Q: What does r²SCAN+D3(BJ) give for SnO (Pmn21) (-1% biaxial strain in the (100) plane) (remark: doubtful)?
A: The b-axis lattice constant is 5.684 Å and the cell length c is 4.005 Å.

Task: estimate the BEEF-vdW result for VMo8 intermetallic (I4/mmm) (+2.4% (001) biaxial strain).
Answer: DOS within ~0.2 eV of E_F 0.606 states/eV per atom, total energy per atom referenced to zero strain 25.57 meV/atom and average in-plane stress (tensile positive) 10.64 GPa